Computed values

compound; space group; case; functional; remark; on-site force constant of Cl (softest direction) [eV/Å²]; on-site force constant of Cl (intermediate direction) [eV/Å²]; on-site force constant of Cl (stiffest direction) [eV/Å²]
zinc-blende boron phosphide; No. 216; Cl_i, net charge +1 e; HSE06; from a small supercell, whose images affect the defect strongly; 3.4; 18.1; 48.4